one-shot HSE06 on r2SCAN+rVV10 orbitals and geometries run on free-standing (011) slab of monoclinic (P21/c) HfO2 with 8 cation layers, 1 × 3 O removed and 1 × 2 N added per 37 Å² of each surface (remark: not checked against measurements) finished: IE shift vs. bare film (from bulk Ev, avg. of both faces) = -1.02 eV